Calculated properties

HgCrO4 [P21/c] by r2SCAN => number of 5d electrons per mercury atom in filled states 9.8, centroid of the occupied Hg 5d PDOS (E_VBM = 0) -4.91 eV, number of 3d electrons per chromium atom in filled states 3.9, centroid of the occupied Cr 3d PDOS (E_VBM = 0) -3.89 eV, number of 2p electrons per oxygen atom in filled states 4.7, centroid of the occupied O 2p PDOS (E_VBM = 0) -2.59 eV
CaSb2F12 [P-1, #2] by r2SCAN + SOC => spin-orbit-induced spin splitting in the valence band 0.00 meV, spin-splitting parameter α of the valence band 0.00 eV Å, conduction-band spin splitting 0.00 meV, spin-splitting parameter α of the conduction band 0.00 eV Å
C16H16N4O6S2 [P-1, #2] by HSE06 => calculated smallest valence-to-conduction band separation at the same k-point 3.91 eV, calculated band gap with SOC 3.75 eV
C10H14O5 [P-1, #2] by r2SCAN+rVV10 => d_NN(H–O) 0.98 Å, d_NN(C–H) 1.09 Å, d_NN(C–O) 1.22 Å, closest C–C contact distance 1.37 Å